DFT results

1. the aqueous equilibrium [Ni(C4H4O6)(H2O)5] ⇌ [Ni(C4H3O6)(H2O)3]⁻ + 2 H2O + H⁺, ligand, in any protonation state: L-tartrate: r2SCAN-D4/SMD//B3LYP-D4 with 12 explicit outer waters (remark: the same calculation in ωB97M-V/SMD missed its lab check; the method's mean absolute error on like measurements is 2.6 log units) acid dissociation constant (pKa) at 25 °C 3.3
2. tricarbonyl(2,3-dimethylbutadiene)ruthenium adsorbed on Ru(0001), with a quarter layer of O in hcp hollows (2×2), coverage 0.99 per nm², intact: vdW-DF2 (remark: at best metastable, as a reacted form is lower in r2SCAN+rVV10) shortest Ru–Ru adsorbate–surface bond 2.85 Å
3. SiC in P6_3mc, No. 186, Sn substituting for Si at the 90° Si-core basal Shockley partial, 4H polytype, Burgers vector 1/3⟨1-100⟩, line along ⟨11-20⟩, glide plane (0001), core structure: glide set, with the double-period reconstruction, one defect per 12.3 Å of line: DFT-r2SCAN d_NN(Sn), bulk, q = 0 2.09 Å, Löwdin atomic charge on Sn in the bulk (q = 0) 1.09 e, relaxation volume Ω_rel in the bulk for charge state 0 9.6 Å³
4. 2H-AlN, Ti_Al, charge state +1, free-carrier scattering neglected, directionally averaged: r2SCAN + T-matrix and Boltzmann transport (remark: this method missed its lab check on dopants that give free carriers; the defect's scattering is probably a little low) threshold defect concentration (10% decrease in lattice thermal conductivity κ_lat, 300 K) 1.6e+19 cm^-3, threshold defect concentration (50% decrease in lattice thermal conductivity κ_lat, 300 K) 2.5e+20 cm^-3